First-principles data

At the r²SCAN level, the (110) surface of Ni5CuAl4 in P4/mmm (6.1 Å film) shows a work function of 4.8 eV.

At the r²SCAN level, the (110) surface of Ta2Nb5 in I4/mmm (9.3 Å film) shows a work function of 4.7 eV.

According to HISS+SOC, the (110) face of MgRhPdZn in F$\bar{4}$3m (d$_{slab}$ = 4.3 Å) has a work function of 4.2 eV.

At the PBEsol level, a slab model of the (100) surface of Ir$_2$CoNi (≈7 Å thick, Co → Ru substitution at the outermost Co sites) shows a work function of 5.4 eV.

According to r2SCAN+rVV10, the (100) face of Nb$_6$NiCu in I4/mmm (d$_{slab}$ = 4.6 Å) has a work function of 4.5 eV.

At the HSE06 level, the (101) face of NbRh in P4/mmm (d$_{slab}$ = 11.4 Å) (remark: doubtful: the cells may differ in a second way, such as a distortion that only some of them made, so their differences needn't come from the stated change) shows a work function of 4.3 eV.

According to r²SCAN, the (100) face of Zr$_4$NiS$_8$ in C2/m (d$_{slab}$ = 8.4 Å) has a work function of 4.0 eV.

At the HSE06 level, the (0001) surface of Mg3Hf3Zr in P63/m (4.9 Å film) shows a work function of 3.8 eV.

At the HSEsol level, a slab model of the (111) surface of SrTl$_3$ (≈8 Å thick, Sr → Ba substitution at the outermost Sr sites) shows a work function of 2.9 eV.

According to r²SCAN, the (110) surface of YbB6 in Pm-3m (14.5 Å film) has a work function of 5.2 eV. Experimentally, YbB6 (Pm-3m) has a work function of 3.13 eV (thermionic emission).

At the PBEsol level, the (001) face of Sc$_2$SbSe in Pmmn (d$_{slab}$ = 6.9 Å) shows a work function of 4.5 eV.

According to r²SCAN, the (110) face of Nb$_3$Au in P4/mmm (d$_{slab}$ = 4.8 Å) has a work function of 4.3 eV.

At the PBEsol level, the (11$\bar{2}$0) face of AuSn$_2$Sb in R$\bar{3}$m (d$_{slab}$ = 8.4 Å) shows a work function of 4.4 eV.

According to PBEsol, the (110) surface of MnRuNiGa in F-43m (6.2 Å film) has a work function of 4.7 eV.

At the HISS level, the (010) surface of Pd3Au4Cu in C2/m (6.0 Å film) shows a work function of 5.4 eV.

At the PBEsol level, the (10$\bar{1}$0) face of ordered Hf$_{0.5}$Ti$_{0.5}$N in P$\bar{3}$m1 (d$_{slab}$ = 8.9 Å) shows a work function of 3.9 eV.

According to HSE06, the (110) face of Ba$_4$Mg$_3$Ag in P4/mmm (d$_{slab}$ = 8.9 Å) has a work function of 2.5 eV.

According to PBEsol, the (110) face of Hf$_5$CN$_4$ in C2/m (d$_{slab}$ = 9.1 Å) has a work function of 3.6 eV.

According to PBEsol, the (001) surface of MgHfSb in P4/nmm (7.3 Å film) has a work function of 3.8 eV.

According to PBEsol, a (010) film of WIrRh (about 9 Å thick (on the ordered crystal's own axes), with Ru for the outermost Ir) has a work function of 5.1 eV.

At the r²SCAN level, the (100) surface of TaVMo in P4/nmm (7.8 Å film) shows a work function of 3.9 eV.

At the PBEsol level, the (010) surface of RhCo4Pt3 in C2/m (6.6 Å film) shows a work function of 4.8 eV.

According to PBEsol, the (001) face of Hf$_2$Zr$_2$N$_3$ in C2/m (d$_{slab}$ = 10.8 Å) has a work function of 3.6 eV.

At the PBEsol level, the (010) surface of MnCoAlB2 in Amm2 (10.1 Å film) shows a work function of 4.9 eV.

At the HSEsol level, the (010) face of BaCaZn in C2/m (d$_{slab}$ = 8.9 Å) shows a work function of 2.5 eV.

At the PBEsol level, the (001) face of TiNi$_4$P$_2$ in P4$_2$/mnm (d$_{slab}$ = 8.8 Å) shows a work function of 4.8 eV.

At the r²SCAN level, the (110) surface of V3Au2 in I4/mmm (8.6 Å film) shows a work function of 4.7 eV.

According to MS0, a sheet of Ni5GaSe2 in I4/mmm (2 layers) has a work function of 4.8 eV.

According to r²SCAN, a slab model of the (110) surface of GdHg (≈13 Å thick, Gd → Lu substitution at the outermost Gd sites) has a work function of 3.8 eV.

At the r²SCAN level, the (110) face of Y$_4$CN in Imma (d$_{slab}$ = 10.0 Å) shows a work function of 2.6 eV.

According to HISS+SOC, the (100) face of In$_3$BiSe in P2$_1$/m (d$_{slab}$ = 13.0 Å) (remark: doubtful) has a work function of 4.5 eV.

According to PBEsol, the (010) face of LiVTiSe$_4$ in Cm (d$_{slab}$ = 8.7 Å) has a work function of 5.0 eV.